Computed values

formula	space group	case	method	remark	result
ZnIn2SnO6	R3, no. 146	-	r²SCAN	signs depend on the cell's orientation	piezoelectric stress coefficient (e11) -0.11 C/m²; piezoelectric stress coefficient (e14) 0.18 C/m²; piezoelectric stress coefficient (e15) -0.24 C/m²; piezoelectric stress coefficient (e22) -0.07 C/m²; piezoelectric stress coefficient (e31) -0.76 C/m²; piezoelectric stress coefficient (e33) -1.24 C/m²
Ba2GaTaO6	Fm-3m, no. 225	conduction electrons	r2SCAN+SOC	-	Seebeck coefficient at 300 K (doping 1e+18 per cm³) -648 μV/K; Seebeck coefficient at 300 K (doping 1e+19 per cm³) -451 μV/K; Seebeck coefficient at 300 K (doping 1e+20 per cm³) -262 μV/K; Seebeck coefficient at 300 K (doping 1e+21 per cm³) -120 μV/K